Computed values

At the rev-vdW-DF2 level, subsurface F (interstitial) at stepped Mo(321) (adsorbate density 10.8 F nm⁻² (6/cell), lowest-energy position of the weakest-bound atom for depths from 2.15 to 4.3 Å, remaining adsorbates on the surface) (remark: this method missed its lab check on pure metals) shows an energy relative to F on the surface of 5.20 eV.